Calculated properties

We ran r2SCAN with spin–orbit coupling on trigonal Ge2 O6 Zr1 (P-31m) and found that its spin-splitting energy ΔE (VB) is 0.00 meV, its valence-band spin-splitting coefficient α is 0.00 eV Å, its conduction-band spin splitting Δc is 0.00 meV and its conduction-band spin-splitting coefficient α is 0.00 eV Å.
We ran r2SCAN with spin–orbit coupling on monoclinic Bi1 K3 S6 Y2 (C2/m) and found that its spin-splitting energy ΔE (VB) is 0.00 meV, its valence-band spin-splitting coefficient α is 0.00 eV Å, its conduction-band spin splitting Δc is 0.00 meV and its conduction-band spin-splitting coefficient α is 0.00 eV Å.
We ran r2SCAN with spin–orbit coupling on orthorhombic Cs2 Cu2 S4 Zr1 (C222) and found that its spin-splitting energy ΔE (VB) is 26 meV, its conduction-band spin splitting Δc is 0.00 meV and its conduction-band spin-splitting coefficient α is 0.05 eV Å.
We ran r2SCAN with spin–orbit coupling on C8H20I4N2O2Pb (C2/c) and found that its spin-splitting energy ΔE (VB) is 0.00 meV, its valence-band spin-splitting coefficient α is 0.00 eV Å, its conduction-band spin splitting Δc is 0.00 meV and its conduction-band spin-splitting coefficient α is 0.00 eV Å.
When orthorhombic Al1 Sb1 Sr2 Te5 (Cmc21) is calculated with r2SCAN with spin–orbit coupling, the spin-splitting energy ΔE (VB) is 39 meV and the conduction-band spin splitting Δc is 17 meV.
We ran r2SCAN with spin–orbit coupling on KLiCu2Cl4 (I222) and found that its spin-splitting energy ΔE (VB) is 0.00 meV, its valence-band spin-splitting coefficient α is 0.06 eV Å and its conduction-band spin splitting Δc is 0.00 meV.
We ran r2SCAN with spin–orbit coupling on monoclinic La2 Rb2 S6 Ti1 (C2/m) and found that its spin-splitting energy ΔE (VB) is 0.00 meV, its valence-band spin-splitting coefficient α is 0.00 eV Å, its conduction-band spin splitting Δc is 0.00 meV and its conduction-band spin-splitting coefficient α is 0.00 eV Å.
We ran r2SCAN with spin–orbit coupling on hexagonal F1 Lu3 O12 Se4 (P63) and found that its spin-splitting energy ΔE (VB) is 0.00 meV, its valence-band spin-splitting coefficient α is 0.08 eV Å, its conduction-band spin splitting Δc is 6 meV and its conduction-band spin-splitting coefficient α is 0.10 eV Å.
We ran r2SCAN with spin–orbit coupling on tetragonal Br2 Li4 S1 (P4122) and found that its spin-splitting energy ΔE (VB) is 0.00 meV and its conduction-band spin splitting Δc is 0.00 meV.
When tetragonal Ba2 Hf1 N4 Ti1 (P4mm) is calculated with r2SCAN with spin–orbit coupling, the spin-splitting energy ΔE (VB) is 0.00 meV, the conduction-band spin splitting Δc is 0.00 meV and the conduction-band spin-splitting coefficient α is 0.05 eV Å.
We ran r2SCAN with spin–orbit coupling on trigonal F6 Ge1 Li1 Tl1 (P312) and found that its spin-splitting energy ΔE (VB) is 1 meV, its conduction-band spin splitting Δc is 36 meV and its conduction-band spin-splitting coefficient α is 0.27 eV Å.
When orthorhombic Rb4 S11 Ta2 (Pca21) is calculated with r2SCAN with spin–orbit coupling, the spin-splitting energy ΔE (VB) is 0.00 meV and the conduction-band spin splitting Δc is 6 meV.
We ran r2SCAN with spin–orbit coupling on cubic Be3 Cd4 O12 S1 Si3 (P-43n) and found that its spin-splitting energy ΔE (VB) is 0.00 meV and its conduction-band spin splitting Δc is 0.00 meV.
When monoclinic Cl3 I1 Na1 (C2/m) is calculated with r2SCAN with spin–orbit coupling, the spin-splitting energy ΔE (VB) is 0.00 meV, the valence-band spin-splitting coefficient α is 0.00 eV Å, the conduction-band spin splitting Δc is 0.00 meV and the conduction-band spin-splitting coefficient α is 0.00 eV Å.
When monoclinic Bi3 Sb1 Se6 (P21/m) is calculated with r2SCAN with spin–orbit coupling, the spin-splitting energy ΔE (VB) is 0.00 meV, the valence-band spin-splitting coefficient α is 0.00 eV Å, the conduction-band spin splitting Δc is 0.00 meV and the conduction-band spin-splitting coefficient α is 0.00 eV Å.
When RbInHfF6 (P-31c) is calculated with r2SCAN with spin–orbit coupling, the spin-splitting energy ΔE (VB) is 0.00 meV, the valence-band spin-splitting coefficient α is 0.00 eV Å, the conduction-band spin splitting Δc is 0.00 meV and the conduction-band spin-splitting coefficient α is 0.00 eV Å.
When K2ThP2 (P-3m1) is calculated with r2SCAN with spin–orbit coupling, the spin-splitting energy ΔE (VB) is 0.00 meV, the valence-band spin-splitting coefficient α is 0.00 eV Å, the conduction-band spin splitting Δc is 0.00 meV and the conduction-band spin-splitting coefficient α is 0.00 eV Å.
When monoclinic Ba2 F4 Mo1 O3 (Cc) is calculated with r2SCAN with spin–orbit coupling, the spin-splitting energy ΔE (VB) is 0.00 meV and the conduction-band spin splitting Δc is 0.00 meV.
When rhombohedral F15 Sc1 Zr3 (R-3c) is calculated with r2SCAN with spin–orbit coupling, the spin-splitting energy ΔE (VB) is 0.00 meV, the valence-band spin-splitting coefficient α is 0.00 eV Å, the conduction-band spin splitting Δc is 0.00 meV and the conduction-band spin-splitting coefficient α is 0.00 eV Å.
When monoclinic As2Se3 (P21/c) is calculated with r2SCAN with spin–orbit coupling, the spin-splitting energy ΔE (VB) is 0.00 meV, the valence-band spin-splitting coefficient α is 0.00 eV Å, the conduction-band spin splitting Δc is 0.00 meV and the conduction-band spin-splitting coefficient α is 0.00 eV Å.
When monoclinic Cs1 F3 H1 (P21/c) is calculated with r2SCAN with spin–orbit coupling, the spin-splitting energy ΔE (VB) is 0.00 meV, the valence-band spin-splitting coefficient α is 0.00 eV Å, the conduction-band spin splitting Δc is 0.00 meV and the conduction-band spin-splitting coefficient α is 0.00 eV Å.
When monoclinic Li1 N3 (C2/m) is calculated with r2SCAN with spin–orbit coupling, the spin-splitting energy ΔE (VB) is 0.00 meV, the valence-band spin-splitting coefficient α is 0.00 eV Å, the conduction-band spin splitting Δc is 0.00 meV and the conduction-band spin-splitting coefficient α is 0.00 eV Å.
We ran r2SCAN with spin–orbit coupling on RbLaIn2Br6 (R3) and found that its spin-splitting energy ΔE (VB) is 15 meV, its valence-band spin-splitting coefficient α is 0.10 eV Å and its conduction-band spin splitting Δc is 25 meV.
We ran r2SCAN with spin–orbit coupling on orthorhombic C4H2O3 (P212121) and found that its spin-splitting energy ΔE (VB) is 0.00 meV and its conduction-band spin splitting Δc is 0.00 meV.
When trigonal Ag1 Rh1 S2 (P3m1) is calculated with r2SCAN with spin–orbit coupling, the spin-splitting energy ΔE (VB) is 75 meV and the conduction-band spin splitting Δc is 55 meV.
We ran r2SCAN with spin–orbit coupling on monoclinic C20H14OS (P21/m) and found that its spin-splitting energy ΔE (VB) is 0.00 meV, its valence-band spin-splitting coefficient α is 0.00 eV Å, its conduction-band spin splitting Δc is 0.00 meV and its conduction-band spin-splitting coefficient α is 0.00 eV Å.
When monoclinic B2 Ca1 O13 S3 (P21/m) is calculated with r2SCAN with spin–orbit coupling, the spin-splitting energy ΔE (VB) is 0.00 meV, the valence-band spin-splitting coefficient α is 0.00 eV Å, the conduction-band spin splitting Δc is 0.00 meV and the conduction-band spin-splitting coefficient α is 0.00 eV Å.
We ran r2SCAN with spin–orbit coupling on C13H15ClO7 (P1) and found that its spin-splitting energy ΔE (VB) is 0.00 meV and its conduction-band spin splitting Δc is 0.00 meV.
When orthorhombic Ag1 Cs1 Se3 Th1 (Cmcm) is calculated with r2SCAN with spin–orbit coupling, the spin-splitting energy ΔE (VB) is 0.00 meV, the valence-band spin-splitting coefficient α is 0.00 eV Å, the conduction-band spin splitting Δc is 0.00 meV and the conduction-band spin-splitting coefficient α is 0.00 eV Å.
We ran r2SCAN with spin–orbit coupling on orthorhombic O7 Sb1 Sc3 (C2221) and found that its spin-splitting energy ΔE (VB) is 0.00 meV and its conduction-band spin splitting Δc is 0.00 meV.
When HfCl2 (P21/m) is calculated with r2SCAN with spin–orbit coupling, the spin-splitting energy ΔE (VB) is 0.00 meV, the valence-band spin-splitting coefficient α is 0.00 eV Å, the conduction-band spin splitting Δc is 0.00 meV and the conduction-band spin-splitting coefficient α is 0.00 eV Å.
We ran r2SCAN with spin–orbit coupling on orthorhombic Ba5 I2 O12 (Pnma) and found that its spin-splitting energy ΔE (VB) is 0.00 meV, its valence-band spin-splitting coefficient α is 0.00 eV Å, its conduction-band spin splitting Δc is 0.00 meV and its conduction-band spin-splitting coefficient α is 0.00 eV Å.